With HSE06 on r²SCAN geometries, we obtain for an O atom (bonded to 1 In, 1 Ga and 2 Zn; 2.60 Å from the defect) at an O vacancy (charge 0; the missing O was bonded to 1 In, 1 Ga and 2 Zn; nearest metals Ga at 1.5 Å, Zn at 1.5 Å, In at 2.2 Å, Zn at 2.5 Å and Zn at 3.6 Å) in a-InGaZnO4 (cooling rate 3 K/ps) (remark: such values missed their lab check; a learned potential made the glass) a quadrupole coupling C_Q of ¹⁷O of -2.80 MHz.